First-principles data

Ta₂NbW₅ in P4̄m2 / r2SCAN / a-axis lattice constant 4.536 Å / unit-cell parameter c 6.423 Å
Hf₄RhCu in P4/mmm, Ag dopant on a Cu site (AgCu), 1-in-4 replacement / MACE-MPA-0 (machine-learned potential) / substitution energy 0.33 eV
MoCr₄Pt in F4̄3m / PBEsol / average DOS within approximately ±0.4 eV of the Fermi level 0.935 states/eV per atom
(001)-oriented Ti₄CSb₂ surface in I4/mmm, 14.0 Å slab / r2SCAN / E_vac − EF 3.70 eV
ordered In₀.₈Al₀.₂P₀.₂Sb₀.₈ in Cm, neutral Cu interstitial defect (Cuᵢ), 30-atom supercell, referenced to the pure elements / r2SCAN+D4+SOC (remark: doubtful: it includes the strain energy of another functional's geometry) / formation energy E_f 1.66 eV
Li₃RhH₄ in Cmcm, neutral H-site vacancy (VH) (site 2 of 2), 48-site supercell / DD-r2SCANH (remark: doubtful: the result may have an error that comes from the set-up or the analysis) / maximum site-projected spin moment 0.210 μB
(010)-oriented NbWMo₄ surface in Cmm2, 4.5 Å slab / HSE12s+SOC (remark: doubtful: it includes the strain energy of another functional's geometry) / surface energy σ 3.14 J/m^2
TiPt₂Cu in I4/mmm, Ta dopant on a Ti site (TaTi), with 20% tantalum / WC / average DOS within approximately ±0.4 eV of the Fermi level 0.401 states/eV per atom
Ta₂Ni₃Al in P6₃/mmc / MACE-MPA-0 (machine-learned potential) / heat of formation -0.37 eV/atom
In₂CrTeO₈ in Cmmm / r2SCAN / maximum site-projected spin moment 1.829 μB
(100)-oriented ordered CuIn₀.₅Al₀.₅Te₂ surface in I4̄2m, 6.1 Å slab / HISS / calculated energy gap 1.88 eV
ScGe2 in Cmcm, (100) surface, 7.7 Å film / optB86b-vdW (remark: doubtful: it includes the strain energy of another functional's geometry) / surface energy σ 1.56 J/m^2
(100)-oriented β-RbCrCl₃ surface, 6.0 Å slab / PBEsol (remark: not the ground state) / surface energy σ 0.12 J/m^2
CoPd₂Ni₄ in R3m / PBEsol / min. optical phonon freq. at Γ (imag. as negative) 56.84 cm^-1
ordered GaP₀.₃₇₅As₀.₃₇₅Sb₀.₂₅ in Amm2, neutral Ga-site vacancy (VGa) (next to 4 As), 32-atom supercell, referenced to the pure elements / PET-OMAD-S+D3(BJ) (machine-learned potential) / formation energy E_f 2.71 eV
In2Ga4Te3S3, Sb substituting for Te (next to 1 Ga and 2 In) in a sheet, 16.7% Sb / HSE06 (remark: doubtful) / E_vac − EF 5.62 eV
ScInAl6N8 in P3m1, neutral N vacancy (site 6 of 8), 64-atom cell / HLE16 (remark: doubtful: the moment doesn't fit the electron count, so bands are partly filled on this k-mesh) / calculated largest gap near EF 1.742 eV / calculated HOMO-LUMO gap 0.000 eV
Ac4CoCl5 in Immm, (100) surface, 4.0 Å film / r2SCAN+rVV10 / calculated energy gap 0.17 eV
Ga₄Al₂PSb₃As₂ in P1 / r2SCAN / me* 0.07 m_0
NbWTi₂O₈ in Cmm2, neutral O-site vacancy (VO) (site 1 of 4), 24-site supercell / PBEsol / average DOS within approximately ±0.4 eV of the Fermi level 0.570 states/eV per atom
ZrSnSe4 in Cmc21, sheet, 3 layers / r2SCAN+D3(BJ) / directionally averaged hole effective mass (harmonic mean) 0.419 m_0
AlGe2Sb in I-42d / HSE06 / heat of formation 0.01 eV/atom
HfPtGa in P-62c / HSE06 / average DOS within approximately ±0.4 eV of the Fermi level 0.210 states/eV per atom
BeSnPAs in I2₁2₁2₁, Bi dopant on a Sn site (BiSn), 1-in-10 replacement / r2SCAN / net magnetic moment of the simulation cell (spin only) 1 μB / maximum site-projected spin moment 0.129 μB
Y3Pd8Au in Cm / HSE06 (remark: doubtful: this method may have relaxed the cell to another structure than the given one) / average DOS within approximately ±0.4 eV of the Fermi level 0.286 states/eV per atom
CuCNS in P63mc, Te substituting for S, 1 in 8 / r2SCAN / a-axis lattice constant 3.861 Å / unit-cell parameter c 10.98 Å / mean shortest interatomic distance from the doping site 2.033 Å / change in cell volume per atom 4.463 %
Zr₃MoRu₂Si₃ in Cm, Ta dopant on a Zr site (TaZr) (site 1 of 2), 1-in-9 replacement / LDA / average DOS within approximately ±0.4 eV of the Fermi level 0.403 states/eV per atom
NdIr2Ge2 in P4/nmm / PET-OMat-S (machine-learned potential) / cell volume per atom 18.6 A^3/atom
Ca₂AgZn₃Sn₄ in C222, Pb dopant on a Sn site (PbSn) (site 2 of 3), 1-in-12 replacement / optB86b-vdW / average DOS within approximately ±0.4 eV of the Fermi level 0.262 states/eV per atom
Nb4InGaB2 in P-6m2, Ge substituting for In, 1 in 4 / vdW-DF3-opt1 / average DOS within approximately ±0.4 eV of the Fermi level 0.344 states/eV per atom
LaAuSTe in R-3m, sheet, 2 layers / HSE12s (remark: doubtful) / calculated Eg^dir 0.385 eV
PdAu2Sn6, (100) film, about 10 Å thick (on the ordered crystal's own axes) / HSE06 / E_vac − EF 4.43 eV